When a single gas-phase pair of neutral Ne and Ag atoms (lowest potential curve found, separated-atom asymptote set to zero) is calculated with scalar-relativistic CCSD(T) (remark: not checked against measurements), the E<sub>int</sub> at R = 1.8 Å is 2.456 eV, the E<sub>int</sub> at R = 2 Å is 1.149 eV, the E<sub>int</sub> at R = 2.2 Å is 0.566 eV, the E<sub>int</sub> at R = 2.4 Å is 0.289 eV, the E<sub>int</sub> at R = 2.6 Å is 0.149 eV and the E<sub>int</sub> at R = 2.8 Å is 0.076 eV. We ran scalar-relativistic PBE0 on an isolated pair of neutral Se and Kr atoms (lowest electronic state found, relative to the separate atoms) (remark: not checked against measurements) and found that its E<sub>int</sub> at R = 2.2 Å is 1.470 eV, its E<sub>int</sub> at R = 2.4 Å is 1.089 eV, its E<sub>int</sub> at R = 2.6 Å is 0.686 eV, its E<sub>int</sub> at R = 2.8 Å is 0.331 eV, its E<sub>int</sub> at R = 3 Å is 0.153 eV and its E<sub>int</sub> at R = 3.25 Å is 0.052 eV. When a single gas-phase pair of neutral Si and Br atoms (lowest potential curve found, separated-atom asymptote set to zero) is calculated with scalar-relativistic LDA (remark: not checked against measurements), the E<sub>int</sub> at R = 0.5 Å is 999.0 eV, the E<sub>int</sub> at R = 0.6 Å is 565.7 eV, the E<sub>int</sub> at R = 0.7 Å is 330.1 eV, the E<sub>int</sub> at R = 0.8 Å is 205.2 eV, the E<sub>int</sub> at R = 0.9 Å is 134.0 eV and the E<sub>int</sub> at R = 1 Å is 89.76 eV. We ran scalar-relativistic MP2 on a single gas-phase pair of neutral Sr and Sn atoms (lowest potential curve found, separated-atom asymptote set to zero) (remark: not checked against measurements) and found that its E<sub>int</sub> at R = 2.6 Å is -0.122 eV and its E<sub>int</sub> at R = 2.8 Å is -0.793 eV. When an isolated pair of neutral Al and Cl atoms (lowest electronic state found, relative to the separate atoms) is calculated with scalar-relativistic LDA (remark: not checked against measurements), the E<sub>int</sub> at R = 0.9 Å is 89.02 eV, the E<sub>int</sub> at R = 1 Å is 60.71 eV, the E<sub>int</sub> at R = 1.1 Å is 40.15 eV, the E<sub>int</sub> at R = 1.2 Å is 24.94 eV, the E<sub>int</sub> at R = 1.3 Å is 14.10 eV and the E<sub>int</sub> at R = 1.4 Å is 6.688 eV. We ran scalar-relativistic MP2 on a single gas-phase pair of neutral O and Sb atoms (lowest potential curve found, separated-atom asymptote set to zero) (remark: not checked against measurements) and found that its E<sub>int</sub> at R = 1.1 Å is 39.44 eV, its E<sub>int</sub> at R = 1.2 Å is 21.25 eV, its E<sub>int</sub> at R = 1.3 Å is 9.916 eV, its E<sub>int</sub> at R = 1.4 Å is 3.082 eV, its E<sub>int</sub> at R = 1.5 Å is -0.880 eV and its E<sub>int</sub> at R = 1.6 Å is -3.038 eV. We ran scalar-relativistic CCSD(T) on a single gas-phase pair of neutral Ca and Zn atoms (lowest potential curve found, separated-atom asymptote set to zero) (remark: not checked against measurements) and found that its E<sub>int</sub> at R = 2.8 Å is 0.437 eV, its E<sub>int</sub> at R = 3 Å is 0.214 eV and its E<sub>int</sub> at R = 3.25 Å is 0.071 eV. When a single gas-phase pair of neutral Na and Ag atoms (lowest potential curve found, separated-atom asymptote set to zero) is calculated with scalar-relativistic MP2 (remark: not checked against measurements), the E<sub>int</sub> at R = 1.1 Å is 57.97 eV, the E<sub>int</sub> at R = 1.2 Å is 36.96 eV, the E<sub>int</sub> at R = 1.3 Å is 23.13 eV, the E<sub>int</sub> at R = 1.4 Å is 14.59 eV, the E<sub>int</sub> at R = 1.5 Å is 9.127 eV and the E<sub>int</sub> at R = 1.6 Å is 5.571 eV. We ran scalar-relativistic LDA on a single gas-phase pair of neutral Be and In atoms (lowest potential curve found, separated-atom asymptote set to zero) (remark: not checked against measurements) and found that its E<sub>int</sub> at R = 0.4 Å is 790.5 eV, its E<sub>int</sub> at R = 0.45 Å is 580.2 eV, its E<sub>int</sub> at R = 0.5 Å is 438.6 eV, its E<sub>int</sub> at R = 0.6 Å is 263.4 eV, its E<sub>int</sub> at R = 0.7 Å is 158.5 eV and its E<sub>int</sub> at R = 0.8 Å is 96.69 eV. When an isolated pair of neutral Be and La atoms (lowest electronic state found, relative to the separate atoms) is calculated with scalar-relativistic PBE0 (remark: not checked against measurements), the E<sub>int</sub> at R = 1.5 Å is 6.703 eV, the E<sub>int</sub> at R = 1.6 Å is 4.594 eV, the E<sub>int</sub> at R = 1.8 Å is 2.080 eV, the E<sub>int</sub> at R = 2 Å is 0.383 eV, the E<sub>int</sub> at R = 2.2 Å is -0.522 eV and the E<sub>int</sub> at R = 2.4 Å is -0.914 eV. We ran scalar-relativistic ωB97M-V on a single gas-phase pair of neutral Mo and Ir atoms (lowest potential curve found, separated-atom asymptote set to zero) (remark: not checked against measurements) and found that its E<sub>int</sub> at R = 0.35 Å is 10790.2 eV, its E<sub>int</sub> at R = 0.4 Å is 7403.9 eV, its E<sub>int</sub> at R = 0.45 Å is 5159.2 eV, its E<sub>int</sub> at R = 0.5 Å is 3647.0 eV, its E<sub>int</sub> at R = 0.6 Å is 1963.1 eV and its E<sub>int</sub> at R = 0.7 Å is 1130.4 eV. When a single gas-phase pair of neutral Sb and Xe atoms (lowest potential curve found, separated-atom asymptote set to zero) is calculated with scalar-relativistic r²SCAN (remark: not checked against measurements), the E<sub>int</sub> at R = 0.35 Å is 9899.7 eV, the E<sub>int</sub> at R = 0.4 Å is 6947.4 eV, the E<sub>int</sub> at R = 0.45 Å is 5007.0 eV, the E<sub>int</sub> at R = 0.5 Å is 3700.7 eV, the E<sub>int</sub> at R = 0.6 Å is 2076.4 eV and the E<sub>int</sub> at R = 0.7 Å is 1236.9 eV. When an isolated pair of neutral Ga and Ba atoms (lowest electronic state found, relative to the separate atoms) is calculated with scalar-relativistic MP2 (remark: not checked against measurements), the E<sub>int</sub> at R = 0.4 Å is 4808.1 eV, the E<sub>int</sub> at R = 0.45 Å is 3375.0 eV, the E<sub>int</sub> at R = 0.5 Å is 2438.1 eV, the E<sub>int</sub> at R = 0.6 Å is 1371.2 eV, the E<sub>int</sub> at R = 0.7 Å is 816.4 eV and the E<sub>int</sub> at R = 0.8 Å is 492.5 eV. When a single gas-phase pair of neutral Ar and Ta atoms (lowest potential curve found, separated-atom asymptote set to zero) is calculated with scalar-relativistic MP2 (remark: not checked against measurements), the E<sub>int</sub> at R = 0.9 Å is 217.7 eV. We ran scalar-relativistic PBE0 on a single gas-phase pair of neutral He and Sr atoms (lowest potential curve found, separated-atom asymptote set to zero) (remark: not checked against measurements) and found that its E<sub>int</sub> at R = 1.3 Å is 8.807 eV, its E<sub>int</sub> at R = 1.4 Å is 6.199 eV, its E<sub>int</sub> at R = 1.5 Å is 4.374 eV, its E<sub>int</sub> at R = 1.6 Å is 3.109 eV, its E<sub>int</sub> at R = 1.8 Å is 1.645 eV and its E<sub>int</sub> at R = 2 Å is 0.960 eV. We ran scalar-relativistic CCSD(T) on a single gas-phase pair of neutral C and Ne atoms (lowest potential curve found, separated-atom asymptote set to zero) (remark: not checked against measurements) and found that its E<sub>int</sub> at R = 0.07 Å is 7916.9 eV, its E<sub>int</sub> at R = 0.1 Å is 4736.2 eV, its E<sub>int</sub> at R = 0.125 Å is 3329.8 eV, its E<sub>int</sub> at R = 0.15 Å is 2445.2 eV, its E<sub>int</sub> at R = 0.2 Å is 1451.1 eV and its E<sub>int</sub> at R = 0.25 Å is 953.0 eV. We ran scalar-relativistic PBE0 on a single gas-phase pair of neutral Al and Sr atoms (lowest potential curve found, separated-atom asymptote set to zero) (remark: not checked against measurements) and found that its E<sub>int</sub> at R = 1.8 Å is 6.983 eV, its E<sub>int</sub> at R = 2 Å is 3.665 eV, its E<sub>int</sub> at R = 2.2 Å is 1.677 eV, its E<sub>int</sub> at R = 2.4 Å is 0.524 eV, its E<sub>int</sub> at R = 2.6 Å is -0.070 eV and its E<sub>int</sub> at R = 2.8 Å is -0.296 eV. When a single gas-phase pair of neutral Ca and Pd atoms (lowest potential curve found, separated-atom asymptote set to zero) is calculated with scalar-relativistic r²SCAN (remark: not checked against measurements), the E<sub>int</sub> at R = 2 Å is -2.306 eV. When an isolated pair of neutral Ca and Ge atoms (lowest electronic state found, relative to the separate atoms) is calculated with scalar-relativistic Hartree-Fock (remark: not checked against measurements), the E<sub>int</sub> at R = 1.8 Å is 6.948 eV, the E<sub>int</sub> at R = 2 Å is 3.528 eV, the E<sub>int</sub> at R = 2.2 Å is 1.049 eV and the E<sub>int</sub> at R = 2.4 Å is -0.298 eV. When an isolated pair of neutral Ca and Fe atoms (lowest electronic state found, relative to the separate atoms) is calculated with scalar-relativistic CCSD(T) (remark: not checked against measurements), the E<sub>int</sub> at R = 0.5 Å is 993.4 eV, the E<sub>int</sub> at R = 0.6 Å is 532.0 eV, the E<sub>int</sub> at R = 0.7 Å is 287.5 eV, the E<sub>int</sub> at R = 0.8 Å is 164.0 eV, the E<sub>int</sub> at R = 0.9 Å is 98.30 eV and the E<sub>int</sub> at R = 1 Å is 60.97 eV. We ran scalar-relativistic CCSD(T) on a single gas-phase pair of neutral Ne and W atoms (lowest potential curve found, separated-atom asymptote set to zero) (remark: not checked against measurements; lacks spin-orbit coupling, which matters here) and found that its E<sub>int</sub> at R = 0.8 Å is 194.2 eV, its E<sub>int</sub> at R = 0.9 Å is 120.3 eV, its E<sub>int</sub> at R = 1 Å is 76.90 eV, its E<sub>int</sub> at R = 1.1 Å is 49.99 eV, its E<sub>int</sub> at R = 1.2 Å is 32.90 eV and its E<sub>int</sub> at R = 1.3 Å is 21.64 eV. When a single gas-phase pair of neutral Ga and Sn atoms (lowest potential curve found, separated-atom asymptote set to zero) is calculated with scalar-relativistic PBE0 (remark: not checked against measurements), the E<sub>int</sub> at R = 1.3 Å is 43.28 eV, the E<sub>int</sub> at R = 1.4 Å is 27.90 eV, the E<sub>int</sub> at R = 1.5 Å is 17.95 eV, the E<sub>int</sub> at R = 1.6 Å is 11.37 eV, the E<sub>int</sub> at R = 1.8 Å is 4.009 eV and the E<sub>int</sub> at R = 2 Å is 0.716 eV. We ran scalar-relativistic LDA on a single gas-phase pair of neutral Mn and Y atoms (lowest potential curve found, separated-atom asymptote set to zero) (remark: not checked against measurements) and found that its E<sub>int</sub> at R = 0.6 Å is 897.8 eV, its E<sub>int</sub> at R = 0.7 Å is 521.2 eV, its E<sub>int</sub> at R = 0.8 Å is 294.5 eV, its E<sub>int</sub> at R = 0.9 Å is 168.6 eV, its E<sub>int</sub> at R = 1 Å is 98.49 eV and its E<sub>int</sub> at R = 1.1 Å is 57.91 eV. We ran scalar-relativistic CCSD(T) on an isolated pair of neutral Na and Zn atoms (lowest electronic state found, relative to the separate atoms) (remark: not checked against measurements) and found that its E<sub>int</sub> at R = 0.45 Å is 894.1 eV, its E<sub>int</sub> at R = 0.5 Å is 657.4 eV, its E<sub>int</sub> at R = 0.6 Å is 378.2 eV, its E<sub>int</sub> at R = 0.7 Å is 232.8 eV, its E<sub>int</sub> at R = 0.8 Å is 144.2 eV and its E<sub>int</sub> at R = 0.9 Å is 87.70 eV.